At the the RPA on formation and cohesion (on r2SCAN's orbitals) level, tetragonal Si2 Ta3 (space group P4/mbm) shows a RPA cohesive energy of 7.17 eV per atom and a formation energy in the random phase approximation of -0.545 eV per atom.